Within GGA-PBEsol, the band of the Si-Cl stretch of Cl bonded to Si (mixed with the skeletal bend at SiH bonded to Cl and two O; one mode per cell) at the reacting site after the step O-SiHCl2* + H2O → O-SiHCl(OH)* + HCl (earlier: SiHCl3 binds at O-H and loses Cl as HCl) on OH-terminated amorphous SiO2 (4.1 OH nm⁻²) (lateral cell size 1.5 nm²) (remark: not checked against measurements; one small patch, and a learned potential made the glass; the product may have lower forms; less sure, as it couples to atoms that were held; rough, from few k-points) is found to have an infrared band strength per cell, summed over the two in-plane axes of 160 km/mol. Within GGA-PBEsol, the band of the bend of OH bonded to two Al (the 3rd highest in wavenumber of 3 such; one mode per cell) at the reacting site after the step O-H* + MoF6 → O-MoF5* + HF on (0001)-oriented α-Al2O3 with a hydroxylated surface (15.3 bridging OH sites/nm²) (lateral cell size 1.4 nm²) (remark: not checked against measurements; the product may have lower forms; rough, from few k-points) is found to have an infrared band strength per cell, summed over the two in-plane axes of 43 km/mol. The band of the wag of BH2 bonded to two Ge (one mode per cell) at the reacting site after the step BH3(g) → BH2* + H* (at the two atoms of one dimer (bare Ge and bare Ge)) on silicon (001) (clean, 2x1 reconstruction) (lateral cell size 2.4 nm²) was studied in GGA-PBEsol (remark: not checked against measurements; the product may have lower forms; rough, from few k-points), where its infrared band strength per cell, summed over the two in-plane axes equals 16 km/mol. Within GGA-PBEsol, the band of the bend of NH bonded to two Si (the highest in wavenumber of 4 such; one mode per cell) at the reacting site after the step N-HfCl3* + NH3 → N-HfCl2(NH2)* + HCl (earlier: HfCl4 binds at N-H and loses Cl as HCl) on (0001) surface of β-Si3N4 bearing 6.0 NH2 and 6.0 NH per square nanometer (lateral cell size 1.5 nm²) (remark: not checked against measurements; the product may have lower forms; rough, from few k-points) is found to have an infrared band strength per cell, summed over the two in-plane axes of 350 km/mol.